[r²SCAN+rVV10 with PBEsol's Born charges and ε∞] Ba-doped SrTiO3 perovskite (3 Ba replacing Sr per 4 f.u.), lowest arrangement found, (001) film at -1% biaxial strain, space group Pm, pseudocubic axes a ≤ b, single domain at 0 K and fixed strain (remark: this method missed its lab check; functionals give different space groups; for one orientation of the dopants; the cell is polar, so this may be a frozen ferroelectric's response; r2SCAN+rVV10 missed a lab check of how strain shifts anatase's soft mode; omits the quantum motion that keeps real SrTiO3 non-polar): through-thickness polarization induced by a 1 MV/cm field (polarity with the stronger response) = 3.23 μC cm⁻², out-of-plane energy storage density at 1 MV/cm (softer polarity) = 1.63 J/cm³
[LDA] rutile-phase TiO2 containing 2 Al in place of Ti and 1 vacant O site per 8 formula units, lowest arrangement found, (101) film at 0% biaxial strain, space group Cm, the ideal rutile cell's axes, single domain at 0 K and fixed strain (remark: the same calculation in r2SCAN+rVV10 missed its lab check; r2SCAN+rVV10 missed a lab check of how strain shifts anatase's soft mode; undoped rutile TiO2 comes out much too soft): through-thickness polarization induced by a 1 MV/cm field (polarity with the stronger response) = 5.13 μC cm⁻², out-of-plane energy storage density at 1 MV/cm (softer polarity) = 2.56 J/cm³